DFT results

Calculations on substitutional Ge on the Bi site (Ge_Bi) in trigonal Sr3Bi2 (tristrontium dibismuthide) in P-3m1 (1 of 12 replaced) with HSE06 (remark: doubtful) yield a calculated maximum bandgap in the neighbourhood of the Fermi energy of 0.211 eV. Calculations on PdNiGa in P4/nmm with PBEsol+DMFT yield a highest long-lived on-site d-electron moment in the paramagnetic (PM) phase of 0.120 μ_B and a largest instantaneous d-electron local moment of 0.986 μ_B.